| Formula | Symmetry | Method | Average volume per atom [A^3/atom] |
|---|---|---|---|
| CoPt3Si8 | Cmmm | MACE-MPA-0 (machine-learned potential) | 15.5 |